Calculated properties

| Crystal | Case | Functional | Remark | Mean static permittivity (at fixed strain) | Static permittivity along the long axis a (at fixed strain) | Static permittivity along b (at fixed strain) | Static permittivity along the polar axis c (at fixed strain) |
|---|---|---|---|---|---|---|---|
| Gd-doped polar orthorhombic ZrO2 (Pca2₁) with Gd on 12.5% of cation sites and charge-compensating vacancies on 3.12% of O sites | cell and ions relaxed to zero stress, single Zr28Gd4O62 SQS cell | HSE | a more distorted form of the stress-free polar phase is lower | 25.8 | 20.7 | 26.0 | 30.9 |
| polar o-phase ZrO2 with Ge on 6.25% of cation sites, the dopants occupying neighbouring cation planes one after another, perpendicular to the Pca2_1 c axis | fully relaxed Zr30Ge2O64 supercell | GGA-PBEsol | - | 28.1 | 22.6 | 30.4 | 31.4 |